Computed values

According to PBE, YSc3InN5 (yttrium scandium indium nitride) in R3m, #160 (remark: doubtful: it includes the strain energy of another functional's geometry) has an E_form of -1.39 eV/atom. At the PET-OMat-S (machine-learned potential) level, Mn6CuAlC2 in P4/mmm shows an E_form of -0.12 eV/atom.